First-principles data

Q: What does r2SCAN give for orthorhombic InAuSSe [I212121] (remark: doubtful: this method may have relaxed the cell to another structure than the given one)?
A: The hole eff. mass (directional harmonic avg.) is 1.409 m₀, the Hill shear modulus is 12.71 GPa and the E_Hill is 34.58 GPa.

Q: What does GFN1-xTB (tight binding) give for monoclinic B5N2P2As [Cm] (remark: doubtful)?
A: The hole eff. mass (directional harmonic avg.) is 0.342 m₀.

Task: estimate the PBEsol+D3(BJ)-ATM result for cubic AlIrHfMg [F-43m].
Answer: hole eff. mass (directional harmonic avg.) 0.625 m₀, Hill shear modulus 74.70 GPa, E_Hill 194.8 GPa, second-order elastic constant C11 212.2 GPa and second-order elastic constant C12 142.8 GPa

Task: estimate the vdW-DF-C09 result for kesterite Cu2CdGeS4 [I-4].
Answer: hole eff. mass (directional harmonic avg.) 0.205 m₀

Q: What does LDA give for triclinic HfSe2Br2 [P-1]?
A: The hole eff. mass (directional harmonic avg.) is 1.075 m₀.

Task: estimate the N12 result for rhombohedral RhBiF6 [R-3].
Answer: hole eff. mass (directional harmonic avg.) 3.124 m₀

Task: estimate the rVV10 result for Sb2Se2ICl [C2/m].
Answer: hole eff. mass (directional harmonic avg.) 0.348 m₀, Hill shear modulus 8.27 GPa, E_Hill 22.48 GPa, ω_max(Γ) of the simulation cell 206.9 1/cm, mixing energy relative to SbSeCl and SbSeI in the R-3m structure -0.827 meV/atom and Poisson's ratio (Voigt–Reuss–Hill average) 0.359

Task: estimate the PBEsol result for NaZnSb [P63/mmc].
Answer: hole eff. mass (directional harmonic avg.) 0.108 m₀, Hill shear modulus 19.92 GPa, E_Hill 49.18 GPa, second-order elastic constant C11 110.0 GPa and second-order elastic constant C12 38.86 GPa

Q: What does AM05 give for HgCd4Se5 [R3m] (remark: doubtful: the gap is so narrow that the bands may be inverted)?
A: The hole eff. mass (directional harmonic avg.) is 0.082 m₀.

Q: What does MS1 give for monoclinic Sb2SSe2 [C2/m] (remark: doubtful)?
A: The hole eff. mass (directional harmonic avg.) is 0.379 m₀.

Q: What does rVV10 give for monoclinic ordered Ga2Se1.5Te1.5 [Cm] (remark: doubtful: it relaxed to a cell whose proportions differ from the given one's by over 8%)?
A: The hole eff. mass (directional harmonic avg.) is 0.225 m₀.

Q: What does HLE17 give for triclinic Tl2MgSeSTe2 [P1] (remark: doubtful)?
A: The hole eff. mass (directional harmonic avg.) is 0.257 m₀.

Task: estimate the optB88-vdW result for rhombohedral CdNa2Cs2P2 [R-3m] (remark: doubtful).
Answer: hole eff. mass (directional harmonic avg.) 1.825 m₀

Task: estimate the mTASK result for monoclinic magnesium metasilicate [P21/m] (remark: doubtful).
Answer: hole eff. mass (directional harmonic avg.) 5.071 m₀

Q: What does PBEsol give for tetragonal ordered Mg0.2Zn0.8O [I-4]?
A: The hole eff. mass (directional harmonic avg.) is 0.572 m₀, the Hill shear modulus is 40.47 GPa, the E_Hill is 110.7 GPa, the second-order elastic constant C11 is 181.7 GPa and the second-order elastic constant C12 is 109.5 GPa.

Task: estimate the TASK result for monoclinic B4N3P [Pm].
Answer: hole eff. mass (directional harmonic avg.) 0.270 m₀

Q: What does r2SCAN give for YScV2O8 [I-4]?
A: The hole eff. mass (directional harmonic avg.) is 1.984 m₀, the ω_max(Γ) of the simulation cell is 841.5 1/cm and the mixing energy relative to ScVO4 and YVO4 in the I41/a structure is 13.05 meV/atom.

Task: estimate the rMGGAC result for orthorhombic AgNa2F3 [Immm].
Answer: hole eff. mass (directional harmonic avg.) 2.043 m₀

Task: estimate the MGGAC result for monoclinic GaBiO3 [Cm].
Answer: hole eff. mass (directional harmonic avg.) 0.994 m₀

Q: What does r2SCAN give for Li2CdSiS3Te [Cm]?
A: The hole eff. mass (directional harmonic avg.) is 1.017 m₀ and the ω_max(Γ) of the simulation cell is 514.5 1/cm.

Task: estimate the vdW-DF-cx result for trigonal CdLiCsO2 [P3m1].
Answer: hole eff. mass (directional harmonic avg.) 1.258 m₀

Task: estimate the HSE06 result for monoclinic ZnSn2PbSe3S [Cm].
Answer: hole eff. mass (directional harmonic avg.) 0.411 m₀, ω_max(Γ) of the simulation cell 248.3 1/cm and mixing energy relative to PbSn2ZnS4 and PbSn2ZnSe4 in the Cm structure 6.787 meV/atom

Q: What does LAK give for cubic AlPtHfLi [F-43m]?
A: The hole eff. mass (directional harmonic avg.) is 0.614 m₀.

Task: estimate the PBEsol result for orthorhombic AuLiS [Cmcm].
Answer: hole eff. mass (directional harmonic avg.) 0.554 m₀, Hill shear modulus 9.51 GPa, E_Hill 25.75 GPa, Poisson's ratio (Voigt–Reuss–Hill average) 0.353 and polycrystalline longitudinal sound velocity 2.468 km s⁻¹

Q: What does r2SCAN give for BaMgGe [Pnma] (remark: doubtful: the gap is so narrow that the bands may be inverted)?
A: The hole eff. mass (directional harmonic avg.) is 0.201 m₀.

Task: estimate the WC result for CaSnTe2 [P4/mmm].
Answer: hole eff. mass (directional harmonic avg.) 0.052 m₀

Q: What does WC give for hexagonal LuCsO2 [P63/mmc]?
A: The hole eff. mass (directional harmonic avg.) is 1.139 m₀.

Q: What does PBEsol give for monoclinic Y4N2S2Se [C2/m]?
A: The hole eff. mass (directional harmonic avg.) is 0.614 m₀.

Q: What does r2SCAN give for monoclinic ordered Hf0.5Zr0.25Ti0.25Se2 [C2/m]?
A: The hole eff. mass (directional harmonic avg.) is 0.236 m₀.

Q: What does MS2 give for K2InH5 [P4/mmm]?
A: The hole eff. mass (directional harmonic avg.) is 0.790 m₀.

Q: What does HLE16 give for cubic OsScNaH6 [F-43m]?
A: The hole eff. mass (directional harmonic avg.) is 5.372 m₀.

Q: What does r²SCAN-L give for Zn3S2Te [I-4m2] (remark: doubtful)?
A: The hole eff. mass (directional harmonic avg.) is 0.333 m₀.